First-principles data

Within r2SCAN, InB$_{2}$Al$_{2}$P$_{5}$ in C222$_{1}$ is found to have a directionally averaged hole effective mass (harmonic mean) of 0.329 m0. Ca2ZnSn2 in C2/m was studied in rVV10 (remark: doubtful: it includes the strain energy of another functional's geometry), where its E$_{f}$ equals -0.53 eV/atom. Within HSE06, Fe4IrMnSi2 in P-4m2 is found to have a computed bandgap of 0.00 eV. CoCu$_{4}$Si$_{2}$S$_{7}$ in C2 was studied in mBJ (remark: not the ground state), where its largest local magnetic moment (spin contribution) equals 2.517 Bohr magnetons. Within r2SCAN, AlIn$_{4}$P$_{4}$As in R3m ((11$\bar{2}$0)-plane biaxial strain: +2%, cell clamped out of plane) is found to have an average electron effective mass of 0.07 m0. BaLaTi2C5 in P4/mmm was studied in vdW-DF3-opt2, where its near-Fermi-level density of states (DOS, window half-width ≈ 0.2 eV) equals 0.447 states/eV per atom. delafossite copper indium oxide was studied in r2SCAN (remark: doubtful), where its directionally averaged hole effective mass (harmonic mean) equals 3.284 m0. Bi2S2Se in Immm was studied in r2SCAN0, where its computed lowest direct bandgap equals 2.176 eV. C$_{10}$H$_{10}$Br$_{2}$N$_{2}$ in P$\bar{1}$ (at a pressure of 3 GPa) was studied in LDA, where its directionally averaged hole effective mass (harmonic mean) equals 2.175 m0. HfSiC$_{2}$ in R3m ([0001] axis strained by +2.25%, remaining dimensions unchanged) was studied in WC, where its computed bandgap equals 0.61 eV. Fe6PtNi in P4/mmm (P4/mmm order with 67% unlike pairs) was studied in PET-OMat-S (machine-learned potential) (remark: doubtful: the cells may differ in a second way, such as a distortion that only some of them made, so their differences needn't come from the stated change), where its configurational energy (Fm$\bar{3}$m ordering taken as zero) equals -13.61 meV per atom. Zr$_{3}$HfLi$_{2}$N$_{6}$ in Cm (at a pressure of 4 GPa) was studied in r2SCAN, where its volume equals 11.4 A^3/atom.